Formula & Case & Functional & Remark & Result \\
\hline
Mn in place of Si at the coincidence heterointerface of tetragonal MoSi$_2$(110) and Si-terminated zinc-blende (3C) SiC(111) & one solute atom per 0.71 nm², matched at 4:9 surface cells, rotated by 0.1°, SiC strained by -2% and -2.3% & PBEsol & not checked against measurements; an idealized interface, with no sites tried inside the SiC & segregation energy at the most stable site, relative to a substitutional site in bulk MoSi$_2$ (negative = favorable segregation) -1.22 eV \\
P substituting for Si at the (211) twin boundary in C11b MoSi2 & substituting for Si 2.0 Å from the boundary plane, one solute atom per 0.85 nm² & r²SCAN & not checked against measurements & energy change on moving the solute from a substitutional site in bulk MoSi$_2$ to the segregation site 0.03 eV \\
tetragonal MoSi$_2$(110) ∥ α-quartz SiO$_2$(0001) (O-terminated) coincidence interface with B on an Si site & one solute atom per 1.59 nm², matched at 9:7 surface cells, rotated by 19°, SiO2 strained by 4.4% and 4% & RPBE & not checked against measurements; an idealized interface, with no sites tried inside the SiO2; the partner has distorted; the solute relaxes over 1 Å off that site & segregation energy at the most stable site, relative to a substitutional site in bulk MoSi$_2$ (negative = favorable segregation) -1.51 eV \\
Cu-for-Mo substitution at the coincidence interface of N-terminated wurtzite AlN(000$\bar{1}$) on tetragonal MoSi$_2$(110) & one solute atom per 0.71 nm², matched at 4:9 surface cells, rotated by 0.1°, AlN strained by -2.8% and -3.1% & RPBE & not checked against measurements; an idealized interface, with no sites tried inside the AlN & segregation energy at the most stable site, relative to a substitutional site in bulk MoSi$_2$ (negative = favorable segregation) -2.10 eV \\